When the O atom (of those within 4 Å) whose 1s level changes most at an O vacancy holding one H (charge -1; with two electrons trapped on metals) in amorphous In-Ga oxide (In:Ga = 1:2) is calculated with LAK on r2SCAN geometries (remark: such values missed their lab check; a learned potential made the glass; some sites may ionize in a larger cell; some sites aren't minima in HSE06; some sites include a lasting rearrangement of the glass; most sites are probably less stable than at charge +1), the mean abs(C_Q) of ¹⁷O over 25 sites is 4.30 MHz, the smallest absolute ¹⁷O quadrupole coupling constant C_Q among 25 sites is 1.90 MHz, the unsigned ¹⁷O QCC (C_Q), max. over 25 sites is 5.85 MHz, the 1σ spread in the magnitude of C_Q(¹⁷O) across 25 sites is 1.14 MHz, the average of abs(C_Q) for oxygen-17 over the 5 sites where it is bound to 3 Ga is 4.90 MHz and the ¹⁷O C_Q magnitude (mean of the 6 sites with 2 In and 1 Ga neighbors) is 4.49 MHz.
We ran DD-PBE0 on HSE06 geometries on Nb$_{Al}$ in α-Al$_2$O$_3$ (R$\bar{3}$c, #167) (charge 0, spin 1, about C3 symmetry, nucleus: Al with 6 O at 1.84 to 1.98 Å, 3.57 Å from the atom with the most spin, mean of 3 alike) (remark: the sign means little, as η is near 1) and found that its ²⁷Al quadrupolar coupling constant is 2.43 MHz.
We ran r2SCAN+rVV10 on ZrO$_2$:(La,H) in the polar Pca2₁ phase, 3.12% cation-site La and 1.56% anion-site H (stress-free, single Zr$_{31}$LaO$_{63}$H special quasirandom structure, collective polarization reversal through the Pbcm intermediate with oxygen crossing the cation planes) (remark: not checked against measurements) and found that its activation barrier for ferroelectric switching is 128.4 meV per formula unit, its E$_{reversed}$ − E$_{initial}$ (dopants fixed in place) is -0.1 meV per formula unit and its P$_s$ along c (ΔP/2) is 65.8 μC cm⁻².
We ran HSE06 (partly with r2SCAN force constants) + T-matrix and Boltzmann transport on Cl$_{i}$ in zincblende BP (+1 charge state, excluding phonon scattering by free carriers) (remark: the same calculation in r2SCAN missed its lab check on dopants that give free carriers; from a small supercell, whose images affect the defect strongly) and found that its threshold defect concentration (10% decrease in lattice thermal conductivity κ$_{lat}$, 300 K) is 3.1e+18 per cm³ and its threshold defect concentration (50% decrease in lattice thermal conductivity κ$_{lat}$, 300 K) is 5.2e+19 per cm³.
We ran HSE06-D3//r2SCAN+rVV10 on HNMe2 adsorbed on fluorinated MgO(111), with 13.1 bridging F per nm² (coverage 1.09 per nm², intact) (remark: not checked against measurements) and found that its adsorption energy E$_{ads}$ (negative = exothermic) is -0.38 eV.
We ran r2SCAN+rVV10 on rev-vdW-DF2 geometries on an ordered monolayer of the sulfonic acid C8H18O3S (R-SO3H → RSO3* + H*, R = octyl, H* on a surface anion) on adsorbate-free rutile-type TiO$_2$(110) (5.23 molecules per square nanometre, with 2 in the computational cell) (remark: this kind of calculation missed its lab check; sensitive to the slab's thickness; such changes were mostly too negative; not every molecule is bonded to the surface; protons moved, so the layer isn't quite the equation's product) and found that its coating-induced work function change Δφ from the vacuum level shift under flat-band conditions is -0.94 eV.
We ran r2SCAN+rVV10 with HSE06 band edges on Bi$_{S}$ in stibnite (Sb$_2$S$_3$) (4c Wyckoff site, 3 Sb neighbors, mean distance 2.75 Å) (remark: a lower state may be missing; such peaks were too low in GaN; this method missed its lab check on levels) and found that its luminescence band maximum for radiative capture of a hole by the defect with charge -1 is 0.62 eV.
We ran LC-ωPBE-D3(BJ)/SMD//B3LYP-D4 on Si–N bond cleavage in the silicon oxynitride cluster model Si(OSiH$_3$)$_3$-NHSiH$_3$ by H$_2$F$_3$⁻ in aqueous solution (microsolvated by 3 extra waters, 1 mol/L etchant, associative route) (remark: this method missed its lab check; ωB97M-V's Si-N barriers are far below those from measured etch rates) and found that its Gibbs energy of activation at 25 °C taken as the largest increase from the reactants or any preceding minimum is 59.1 kJ/mol and its log10 of the per-bond transition state theory rate in s⁻¹ at 25 °C in 1 M etchant is 2.4.
When an O atom (bonded to Mo, and to Si of the surface; O-Mo 1.83 Å, O-surface Si 1.74 Å) of intact adsorbed MoO2Cl2 on bare Si(100) slab with p(2×2) dimer buckling (surface coverage 0.85 nm⁻²) is calculated with PBEsol ΔSCF on r2SCAN+rVV10 geometries (remark: not checked against measurements; at best metastable, as a reacted form is lower; less sure, as electrons probably drifted into a level that the hole pulls down), the O 1s XPS chemical shift referenced to the O atom bonded to Mo in the free MoO$_2$Cl$_2$ molecule is -2.07 eV.
We ran LAK on r2SCAN geometries on an In atom (bonded to 5 O and 1 H; to 5 O without the defect; 2.13 Å from the defect) at interstitial H (charge -1; as H on metal; nearest metals In at 1.8 Å, In at 2.1 Å, In at 2.8 Å, In at 3.1 Å and In at 3.2 Å) in a-In-Zn-O (cation ratio In:Zn = 5:1) (remark: such values missed their lab check, which had only other elements; a learned potential made the glass; usually not the lowest form at this charge) and found that its ¹¹⁵In quadrupolar coupling constant C_Q is -46 MHz.
We ran a mean-field microkinetic model on r2SCAN+rVV10//rev-vdW-DF2 (worse than guessing on published processes) on thermal ALD of ZrAl3 on Al-terminated D023-ZrAl3(110) from ZrCl4, then AlH3(N(CH3)3) (doses: 10 Pa for 2 s then 100 Pa for 10 s, with 5 s purges) (remark: this model missed its lab check; some by-products' volatility is assumed; the cycles deposit an excess of the co-reactant's metal, off the film's composition; the amount may depend on the film's assumed reach; the co-reactant alone keeps depositing its own metal) and found that its net growth per cycle (GPC) of Al at 400 °C is 1.1e+07 atoms/nm² and its net growth per cycle (GPC) of Zr at 400 °C is 6.3 atoms/nm².
We ran HSE06-D3//r2SCAN+rVV10 on CoCp2 adsorbed on GaN(0001), with NH2 on three in four of the top Ga atoms and NH3 on the rest (0.95 intact molecules per nm²) (remark: not checked against measurements; the slab has an unscreened polarization field) and found that its adsorption energy E$_{ads}$ (negative = exothermic) is -0.49 eV.